Calculated properties

Nb4S3Se5 [P3m1] | r2SCAN+D3(BJ) | lowest optical phonon at the zone centre (negative if imaginary) 12.31 cm⁻¹
MgCo [P4/mmm] | r2SCAN meta-GGA | magnetic moment 0.63 μB per atom
Ca₃Sc₄O₉ [R3̄] | MACE-MPA-0 (machine-learned potential) | elastic constant C44 47.29 GPa | Poisson's ratio (Hill average) 0.288 | longitudinal speed of sound in a polycrystal 7.910 km/s | transverse speed of sound in a polycrystal 4.316 km/s | elastic Debye temperature 604.1 K
BaSbAs [Amm2], external pressure of 1.5 GPa | HSE06 hybrid DFT (remark: doubtful) | density of states within about 0.2 eV of the Fermi level 0.237 states/eV per atom
WTa₂Ru₅ [Fmm2] | HSE06 hybrid DFT | formation energy -0.21 eV per atom
NaAg₂BiBr₃Cl₃ [P1] | DFT (PBEsol) | formation energy -0.90 eV per atom
MgZn₂S₂Se [P3m1] | M11-L | electron effective mass 0.19 electron masses
RbCdInF₆ [P312] | r2SCAN+D3(BJ)-ATM | formation energy -2.76 eV per atom
MgTi₂Zn [P4mm] | vdW-DF2 | volume 18.1 Å³ per atom
SrNi₂Si₂ [I4/mmm] | optB88-vdW | density of states within about 0.2 eV of the Fermi level 0.616 states/eV per atom
CaB2C2 [Pnnm] | HSE06 hybrid DFT | formation energy -0.25 eV per atom
Sr₂CaS₃ [P3̄m1] | MACE-MPA-0 (machine-learned potential) | volume 26.3 Å³ per atom